TiCoPtGa, (100) film, about 10 Å thick, with In for the outermost Ga by r²SCAN => density of states within about 0.2 eV of the Fermi level 0.660 states/eV per atom
CsVI3 (P63/mmc), (10-10) surface, 20.7 Å film by r²SCAN+D3(BJ)-ATM (remark: not the ground state) => net magnetic moment 0.60 μB/atom
Ti8CN3 (P-4m2, tetragonal), O_N center (site 1 of 2), 1/6 substitution by r²SCAN => density of states within about 0.4 eV of the Fermi level 0.480 states/eV per atom
PtPdRb2O4 (Amm2, orthorhombic), (010) facet, 7.3 Å thick by HSE => calculated band gap 0.00 eV
PdPt2Fe3 (P4/mmm, tetragonal) by GGA-PBEsol => net magnetic moment 1.62 μB/atom
CdPbBr2I2 (C2/m, monoclinic), 2D sheet, number of layers: 2 by LDA => electron affinity 4.20 eV
CaSnF6 (Fm-3m), (001) surface, 12.7 Å film by HSE12s => electron affinity 3.52 eV
SnIr (P-3m1, trigonal), Mg_Sn center, 1/18 substitution by LDA => density of states within about 0.4 eV of the Fermi level 0.455 states/eV per atom
AlCd2AgTe4 (I-42m, tetragonal), Co_Al center, 1/4 substitution by r²SCAN => lattice constant a 6.425 Å, lattice constant c 12.65 Å, mean distance from the doped site to its 4 nearest neighbours 2.572 Å, change in volume per atom -0.927 %
ZnTaTiC (R3m, rhombohedral), (11-20) facet, 9.2 Å thick by LDA => work function 3.53 eV
Hf2Sc2N3 (P-1, triclinic), V_Hf^× center, 28 atoms per supercell, pure elements as reference by r²SCAN+D3(BJ) => formation energy 3.67 eV
ordered Sn0.375Ge0.375Si0.25 (R3m, rhombohedral), V_Si^× center (site 2 of 2), 32 atoms per supercell, pure elements as reference by GGA-PBEsol (remark: doubtful: a label or description may not fit the structure that was computed) => formation energy 0.65 eV
AlRu4Ti3 (I4/mmm, tetragonal) by GGA-PBEsol => volume 13.9 Å³/atom
SrRu2Ge2 (I4/mmm), (101) surface, 7.9 Å film by r²SCAN => mean distance to the nearest neighbour 2.514 Å, distance between the film's outermost nuclei 6.852 Å, shortest distance between two atoms 2.321 Å
RuPtNi2Al2, (110) film, about 8 Å thick, with Ge for the outermost Al by HSE => work function 4.95 eV
ordered FeTe1.5Se0.5 (Pm, monoclinic), V_Se^× center, 24 atoms per supercell, pure elements as reference by HSE => formation energy 3.18 eV